Computed values

Crystal & Case & Method & Remark & Result \\
\hline
amorphous phase of Hf2Si2O5N2 & reaction Si-O + HCl → Si-Cl + H-O of one molecule with one Si-O bond, at one 1.62 Å bond picked as typical, with the attacked Si bonded to 4 O, and the leaving O to 1 Si and 2 Hf at angles of 125° and 126° to the bond & r2SCAN+rVV10 & a learned potential made the glass; other bonds change too; the molecule falls apart with no barrier; the attacked bond doesn't fully break & ZPE(products) − ZPE(free reactant molecule) − ZPE(empty glass) 0.14 eV \\
amorphous BN (sp²-bonded) containing one interstitial Mo atom & Fermi level at mid-gap & DFT-r2SCAN & not checked against measurements; the glass is a bond-switching model & equilibrium charge state 1 e \\
zinc-blende boron nitride & Si substituting for B paired with a missing N atom (Si_B–v_N), charge 0, spin 1, about C3v symmetry, nucleus: B with 4 N at 1.55 to 1.58 Å, 2.65 Å from the atom with the most spin, mean of 6 alike & r2SCAN on HSE06 geometries & in a test radical the isotropic part was over 25% off the all-electron value & a_iso(¹¹B) 2.53 MHz; ¹¹B anisotropic hyperfine constant b (A∥ = a + 2b) 0.69 MHz \\
clean Co(0001) & ordered monolayer of the phosphonic acid C12H24F3O3P (R-PO(OH)2 → RPO3H* + ½ H2, R = 12,12,12-trifluorododecyl), 4.76 molecules per nm², 1 per cell & r2SCAN+rVV10 on rev-vdW-DF2 geometries & not checked against measurements; uncertain by about 0.2 μB & Δμ_spin of the ferromagnetic slab (coated − uncoated) 0.4 μB per molecule \\